Calculated properties

We ran transition-state theory on r2SCAN+rVV10 on the reaction Si-O + HF → Si-F + H-O of one molecule with one Si-O bond in amorphous silicon oxyfluoride (SiOF) whose F atomic fraction is 7% (represented by Si36F8O68) (a single typical 1.62 Å bond between the attacked Si (bound to 4 O) and the leaving O (bound to 2 Si, bond angle 142°)) (remark: not checked against measurements; the glass is a bond-switching model; no tunnelling or back reaction) and found that its log10 of the pre-exponential factor in s⁻¹ at 900 °C, including the zero-point contribution is 11.5. We ran r²SCAN on an O atom (bonded to 1 Ga and 3 Zn; 3.25 Å from the defect) at an O vacancy holding one H (charge +1; as H on metal; the missing O was bonded to 1 In, 1 Ga and 2 Zn; nearest metals Ga at 1.9 Å, Zn at 2.0 Å, In at 2.5 Å, Zn at 2.6 Å and Zn at 3.3 Å) in amorphous In-Ga-Zn oxide (In:Ga:Zn = 1:1:4) (remark: such values missed their lab check; a learned potential made the glass) and found that its ¹⁷O quadrupole coupling constant (C_Q) is 2.26 MHz and its quadrupole asymmetry parameter η is 0.71. We ran rev-vdW-DF2 on r2SCAN+rVV10 geometries on one Kr atom in a-C:H with 36 at.% H (modeled as C96H54) (lowest-energy site in one cell, centered 2.89 Å from the nearest atom of the pristine glass, shortest contact Kr–H 2.90 Å) (remark: not checked against measurements; the glass is a bond-switching model) and found that its solution energy (relative to the free gas, negative if bound) is -0.39 eV. We ran HSE06-D3(BJ)//r2SCAN+rVV10 on the reaction CH3Cl(g) → CH3* + Cl* (dissociative adsorption; CH3 goes to the Si atom and Cl to the C atom) at an atom of a step's edge and the lower terrace's nearest (bare Si and bare C) on bilayer-stepped 4H-SiC(000-1), otherwise H-saturated (2.62 nm² surface cell) (remark: r2SCAN+rVV10 missed its lab check on barriers; a lower path may exist) and found that its activation barrier relative to the adsorbed state is 0.84 eV, its relative energy of the transition state (zero = separated reactants) is -0.06 eV and its backward reaction barrier is 2.78 eV. When B on Sb's site in AlSb (space group F-43m) (charge -2, no free-carrier scattering, 1e20 defects/cm³) is calculated with PBEsol (partly with r2SCAN force constants) + T-matrix and Boltzmann transport (remark: the same calculation in r2SCAN missed its lab check on dopants that give free carriers; the defect's scattering is probably a little low), the drop in κ_lat at T = 300 K is 47 % and the additional thermal resistivity at 300 K is 21 m K/kW. When an O-site vacancy in bixbyite diindium trioxide (space group Ia-3, #206) (charge +1, spin 1/2, about C1 symmetry, nucleus: In with 5 O at 2.08 to 2.19 Å, with the most spin) is calculated with HSE06 (remark: probably depends on the cell's size; the isotropic part lacks core polarization), the isotropic hyperfine coupling constant a_iso for ¹¹⁵In is 823 MHz and the b(¹¹⁵In) (A∥ = a + 2b) is 17.2 MHz. When an O atom (bonded to 2 Ga and 1 Zn at 1.84 to 2.00 Å) in amorphous InGaZnO4 of low density (4.75 g/cm³) (defect-free, quenched sample 1) is calculated with LAK on r2SCAN geometries (remark: such values missed their lab check; a learned potential made the glass), the ¹⁷O quadrupole coupling constant (C_Q) is -4.37 MHz. When SiMe3(OEt) adsorbed on Mo(110), with half a layer of O in threefold hollows (2×1) (intact molecule, surface coverage 0.89 nm^-2) is calculated with vdW-DF2 (remark: not checked against measurements; at best metastable, as a reacted form is lower in r2SCAN+rVV10), the electronic adsorption energy ΔE_ads, exothermic negative is -0.65 eV.